Calculated properties

Calculations on gaseous PtHMe(cod) (name: (1,5-cyclooctadiene)hydrido(methyl)platinum) with G0W0@ωB97X-D3(BJ)//ωB97X-D3(BJ) (remark: not checked against measurements) yield an ionisation energy of occupied level 1, counted from the highest, degenerate levels grouped of 8.0 eV, an ionisation energy of occupied level 2, counted from the highest, degenerate levels grouped of 8.9 eV, an ionisation energy of occupied level 3, counted from the highest, degenerate levels grouped of 9.1 eV, an ionisation energy of occupied level 4, counted from the highest, degenerate levels grouped of 9.2 eV, an ionisation energy of occupied level 5, counted from the highest, degenerate levels grouped of 9.2 eV and an ionisation energy of occupied level 6, counted from the highest, degenerate levels grouped of 11.4 eV.
With G0W0@ωB97X-D3(BJ)//ωB97X-D3(BJ), we obtain for gaseous HfBr2 (name: hafnium dibromide) (remark: not checked against measurements; spin-contaminated) an ionisation energy of occupied level 1, counted from the highest, degenerate levels grouped of 7.8 eV, an ionisation energy of occupied level 2, counted from the highest, degenerate levels grouped of 11.2 eV, an ionisation energy of occupied level 3, counted from the highest, degenerate levels grouped of 11.4 eV, an ionisation energy of occupied level 4, counted from the highest, degenerate levels grouped of 11.5 eV, an ionisation energy of occupied level 5, counted from the highest, degenerate levels grouped of 13.2 eV and an ionisation energy of occupied level 6, counted from the highest, degenerate levels grouped of 23.5 eV.
Calculations on gaseous Rh(MeCp)(C2H4)2 (name: bis(ethylene)(methylcyclopentadienyl)rhodium) with G0W0@ωB97X-D3(BJ)//ωB97X-D3(BJ) (remark: not checked against measurements) yield an ionisation energy of occupied level 1, counted from the highest, degenerate levels grouped of 7.2 eV, an ionisation energy of occupied level 2, counted from the highest, degenerate levels grouped of 8.0 eV, an ionisation energy of occupied level 3, counted from the highest, degenerate levels grouped of 8.4 eV, an ionisation energy of occupied level 4, counted from the highest, degenerate levels grouped of 8.6 eV, an ionisation energy of occupied level 5, counted from the highest, degenerate levels grouped of 8.9 eV and an ionisation energy of occupied level 6, counted from the highest, degenerate levels grouped of 10.0 eV.
Calculations on gaseous Mo(CF3)Cl5 (name: pentachloro(trifluoromethyl)molybdenum) with G0W0@ωB97X-D3(BJ)//ωB97X-D3(BJ) (remark: not checked against measurements) yield an ionisation energy of occupied level 1, counted from the highest, degenerate levels grouped of 10.5 eV, an ionisation energy of occupied level 2, counted from the highest, degenerate levels grouped of 11.1 eV, an ionisation energy of occupied level 3, counted from the highest, degenerate levels grouped of 11.3 eV, an ionisation energy of occupied level 4, counted from the highest, degenerate levels grouped of 11.5 eV, an ionisation energy of occupied level 5, counted from the highest, degenerate levels grouped of 11.8 eV and an ionisation energy of occupied level 6, counted from the highest, degenerate levels grouped of 12.0 eV.
With G0W0@ωB97X-D3(BJ)//ωB97X-D3(BJ), we obtain for gaseous SnClBr2 (name: dibromochlorotin) (remark: not checked against measurements) an ionisation energy of occupied level 1, counted from the highest, degenerate levels grouped of 9.4 eV, an ionisation energy of occupied level 2, counted from the highest, degenerate levels grouped of 11.0 eV, an ionisation energy of occupied level 3, counted from the highest, degenerate levels grouped of 11.3 eV, an ionisation energy of occupied level 4, counted from the highest, degenerate levels grouped of 11.7 eV, an ionisation energy of occupied level 5, counted from the highest, degenerate levels grouped of 11.7 eV and an ionisation energy of occupied level 6, counted from the highest, degenerate levels grouped of 12.0 eV.
Calculations on gaseous Ru(dmae)2 (name: bis(2-dimethylaminoethoxo)ruthenium) with G0W0@ωB97X-D3(BJ)//ωB97X-D3(BJ) (remark: not checked against measurements; a ground state's spin is unsure) yield an ionisation energy of occupied level 1, counted from the highest, degenerate levels grouped of 6.1 eV, an ionisation energy of occupied level 2, counted from the highest, degenerate levels grouped of 6.5 eV, an ionisation energy of occupied level 3, counted from the highest, degenerate levels grouped of 6.5 eV, an ionisation energy of occupied level 4, counted from the highest, degenerate levels grouped of 7.1 eV, an ionisation energy of occupied level 5, counted from the highest, degenerate levels grouped of 7.2 eV and an ionisation energy of occupied level 6, counted from the highest, degenerate levels grouped of 7.4 eV.
Calculations on gaseous MoCl2(PMe3)2 (name: dichlorobis(trimethylphosphine)molybdenum) with G0W0@ωB97X-D3(BJ)//ωB97X-D3(BJ) (remark: not checked against measurements; a ground state's spin is unsure) yield an ionisation energy of occupied level 1, counted from the highest, degenerate levels grouped of 6.8 eV, an ionisation energy of occupied level 2, counted from the highest, degenerate levels grouped of 6.9 eV, an ionisation energy of occupied level 3, counted from the highest, degenerate levels grouped of 7.5 eV, an ionisation energy of occupied level 4, counted from the highest, degenerate levels grouped of 7.8 eV, an ionisation energy of occupied level 5, counted from the highest, degenerate levels grouped of 8.7 eV and an ionisation energy of occupied level 6, counted from the highest, degenerate levels grouped of 8.9 eV.
With G0W0@ωB97X-D3(BJ)//ωB97X-D3(BJ), we obtain for gaseous Mo(CO)4(PH3) (name: tetracarbonyl(phosphine)molybdenum) (remark: not checked against measurements) an ionisation energy of occupied level 1, counted from the highest, degenerate levels grouped of 7.7 eV, an ionisation energy of occupied level 2, counted from the highest, degenerate levels grouped of 7.9 eV, an ionisation energy of occupied level 3, counted from the highest, degenerate levels grouped of 11.6 eV, an ionisation energy of occupied level 4, counted from the highest, degenerate levels grouped of 13.4 eV, an ionisation energy of occupied level 5, counted from the highest, degenerate levels grouped of 14.2 eV and an ionisation energy of occupied level 6, counted from the highest, degenerate levels grouped of 14.3 eV.